DFT results

r2SCAN+rVV10 predicts that F-43m InAs(110)/I-42d AgInSe<sub>2</sub>(110) (remark: not checked against measurements) has a valence band offset (InAs relative to AgInSe<sub>2</sub>) of 0.29 eV and a conduction band offset (InAs relative to AgInSe<sub>2</sub>) of -0.02 eV.
a dielectric-dependent hybrid+SOC predicts that the interface of AgNbO<sub>3</sub> with KNbO<sub>3</sub>, (001) orientation, at the in-plane lattice constant of AgNbO<sub>3</sub> (remark: this method failed a lab check: barrier for electrons) has a conduction band offset (KNbO<sub>3</sub> relative to AgNbO<sub>3</sub>) of -0.065 eV.
r²SCAN predicts that the AlN(10-10)/Nb<sub>3</sub>In interface has a specific interface energy γ<sub>i</sub> of 2.10 J/m².
r2SCAN+rVV10 with HSE06 band edges predicts that P-4m2 Ga2AsP(112) [zincblende (110)] on P-4m2 AlInP2(112) [zincblende (110)], fit 2 (remark: not checked against measurements) has a valence band offset (Ga<sub>2</sub>AsP relative to AlInP<sub>2</sub>) of 0.50 eV and a conduction band offset (Ga<sub>2</sub>AsP relative to AlInP<sub>2</sub>) of 0.07 eV.
HSE06 predicts that F-43m AlSb(111)B/F-43m InAs(111)A, fit 4 (remark: not checked against measurements) has a valence band offset (AlSb relative to InAs) of 0.29 eV and a conduction band offset (AlSb relative to InAs) of 1.55 eV. In experiments on the interface of AlSb with InAs, the conduction band offset is 1.35 eV (AlSb's edge is the higher, 300 K). In experiments on the interface of InAs with AlSb, the valence band offset is 0.11 eV (AlSb's edge is the higher, 300 K).
HSE06 predicts that substitutional As on the Ge/Si site at the PtSi(110)/Si<sub>0.5</sub>Ge<sub>0.5</sub>(111) interface (sheet concentration of 1.25×10¹⁴ atoms/cm²) (remark: a nearly equal site gives another shift; the Fermi level reaches a band edge; a lone dopant may differ; an idealized interface; the same calculation in r2SCAN failed its lab check) has a change in the conduction-band Schottky barrier with dopant segregation (doped − undoped) of -0.07 eV.
r2SCAN+rVV10 gives I4/mcm CuAl<sub>2</sub>(211) on Ibam Ba<sub>2</sub>ZnSb<sub>2</sub>(011) a minimum interfacial distance of 2.48 Å and an interfacial dipole of 0.63 eV.
r2SCAN+rVV10 gives Pm-3m ZrRu(100) on Pm-3m TiTc(100) a work of separation of 4.73 J/m², a minimum interfacial distance of 2.37 Å and a work function of ZrRu minus that of TiTc of -0.22 eV.
r²SCAN predicts that the Ge(110)/YSi interface has a specific interface energy γ<sub>i</sub> of -0.81 J/m².
r2SCAN+rVV10 with HSE06 band edges gives Fm-3m TaC(100) on I4/mmm Ba2SnO4(001) (remark: this method failed a lab check: a barrier's change between two metals on one substrate) an n-type barrier height of 0.88 eV and a p-type barrier height of 3.54 eV.
r2SCAN+rVV10 predicts that P6<sub>3</sub>/mcm Zr<sub>5</sub>Al<sub>3</sub>C(0001) on Fm-3m BaF<sub>2</sub>(111) (remark: this method failed a lab check: work of separation) has a work of separation of 0.89 J/m².
r2SCAN+rVV10 gives I4/mmm MoSi<sub>2</sub>(110) on Fm-3m K<sub>2</sub>S(111) a minimum interfacial distance of 3.19 Å and an interfacial dipole of 1.60 eV.
r2SCAN+rVV10 with HSE06 band edges predicts that P-4m2 Ga<sub>2</sub>AsP(112) [zincblende (110)]/P-4m2 AlGaAs<sub>2</sub>(100) [zincblende (110)], fit 4 (remark: not checked against measurements) has a valence band offset (Ga<sub>2</sub>AsP relative to AlGaAs<sub>2</sub>) of 0.08 eV and a conduction band offset (Ga<sub>2</sub>AsP relative to AlGaAs<sub>2</sub>) of 0.09 eV.
r²SCAN gives the a-Al<sub>2</sub>O<sub>3</sub>/crystalline Zr<sub>3</sub>Tc interface, with 4.5 O/nm² at the interface (remark: a learned potential made the glass) a vacuum WF of the gate electrode with the dielectric removed of 3.379 eV and an unrelaxed W<sub>sep</sub> of 3.033 J/m².
r2SCAN+rVV10 predicts that R-3m As(0001) on P6<sub>4</sub>22 TaSi<sub>2</sub>(10-10) has a work of separation of 1.54 J/m², a minimum interfacial distance of 2.42 Å and a work function of As minus that of TaSi<sub>2</sub> of 0.67 eV.
r2SCAN+rVV10 with HSE06 band edges predicts that the Pm-3m VRh<sub>3</sub>(111)/P6<sub>3</sub>/m PrBr<sub>3</sub>(10-10) contact (remark: this method failed a lab check: a barrier's change between two metals on one substrate; 4f levels left out) has an n-type barrier height of 1.28 eV and a p-type barrier height of 3.03 eV.